crystal, space group, case, functional, remark, a_iso(⁹¹Zr) [MHz]
m-O2Zr, -, "complex formed by a calcium-for-zirconium substitution and a chlorine-for-oxygen substitution, charge -2, spin 1/2, on the O site with 3 Zr at a mean 2.09 Å, about C1 symmetry, nucleus: Zr with 6 O at 2.05 to 2.29 Å and 1 Cl at 2.47 Å, with the most spin", DD-PBE0 on HSE06 geometries, "hardly checked against measurements for such a metal; much of the isotropic part may be the PAW potential's error; the isotropic part is numerically unsure by about 3 MHz; the orbital term is left out, and may be large; the isotropic part lacks core polarization", 63.6
HfZrO4, Pc, "La on Zr's site next to Ti on Hf's site, polar orthorhombic phase, Hf and Zr in alternate (001) planes, charge -2, spin 1/2, about C1 symmetry, nucleus: Zr with 7 O at 2.05 to 2.26 Å, 3.47 Å from the atom with the most spin", DFT-HSE06, hardly checked against measurements for such a metal; the isotropic part is numerically unsure by about 3 MHz; the isotropic part lacks core polarization, -2.73